Simulation summary

Task: estimate the r2SCAN+rVV10 result for the etch step (*O)3Si(NH2) + HF(g) → (*O)2SiF(NH2) + *OH (HF breaking the Si-O back bond, with a neighbouring group of the surface as the proton's relay) on α-cristobalite SiO2(101) with 4.9 NH2 per 100 Å² (1.63 nm² cell) (remark: the surface is metastable, as it has a lower form).
Answer: final-state length of the newly formed Si–F bond 1.60 Å, final-state length of the newly formed N–H bond 1.01 Å and final-state length of the newly formed O–H bond 0.97 Å